DFT results

Ta₄N₅ (I4/m), hydrogen trapped by the nitrogen vacancy, lowest in energy of the symmetry-distinct N sites by RPBE on rescaled r2SCAN geometries (remark: not checked against measurements) => log10 of the vacancy concentration per host atom required to trap 50% of the H at 100 °C -19.6, log10 of the vacancy concentration per host atom required to trap 50% of the H at 400 °C -10.9, log10 of the vacancy concentration per host atom required to trap 50% of the H at 800 °C -6.9